Computed values

SevenNet-0 (machine-learned potential) predicts that Fe6MnNi2Pt (P4mm, No. 99) has a K0 of 163 GPa.
rVV10 predicts that the (100) surface of UCuPO (P4/nmm) (5.6 Å film) has a workfunction of 4.08 eV.
DFT (PBEsol) gives the (10-10) face of AlAs3Ga2 (P31m, No. 157) (12.0 Å film) a VBM depth below vacuum of 5.15 eV.
DFT (PBEsol) gives the (010) face of CdHg2Se5Zn2 (Imm2, No. 44) (4.2 Å film) a surface energy γ of 0.24 J/m^2.